Crystal; Space group; System; Method; Magnetic moment [Bohr magnetons per atom]
CrIrGa2; Fm-3m; (110) surface, 6.4 Å film; DFT (LDA); 0.84